DFT results

Formula & Case & Theory & Remark & Quadrupole coupling C_Q of ¹¹⁵In [MHz] \\
\hline
amorphous-phase InGaZnO₄ & In atom (bonded to 5 O at 2.02 to 2.29 Å), defect-free, melt-quenched sample 2 & HSE06 on r2SCAN geometries & such values missed their lab check, which had only other elements; a learned potential made the glass & 185 \\